Calculated properties

Q: What does r2SCAN+rVV10 give for TlAgZrTeSeS (P21/m)?
A: The Re(ε) at 633 nm is 17 and the Im(ε) at 633 nm is 5.9.

Task: estimate the DFT (r2SCAN) result for LaCu2Ga3 (P6/mmm, #191).
Answer: Re(ε) at 633 nm -9.8 and Im(ε) at 633 nm 25

Q: What does DFT (r2SCAN) give for Ca2LaAl6 (P6/mmm, #191)?
A: The formation energy per atom is -0.3 eV per atom.

Q: What does DFT (r2SCAN) give for LuAu2 (I4/mmm)?
A: The Im ε_inter at ħω = 0.5 eV is 11, the Im ε_inter at ħω = 0.75 eV is 9.6, the Im ε_inter at ħω = 1 eV is 9.0, the Im ε_inter at ħω = 1.25 eV is 9.2, the Im ε_inter at ħω = 1.5 eV is 13 and the Im ε_inter at ħω = 2 eV is 27.